1. Pt6Cu5As [Immm, #71], (001)-oriented surface, 5.9 Å film: BEEF-vdW (remark: doubtful: it includes the strain energy of another functional's geometry) γ_surf 1.73 J m-2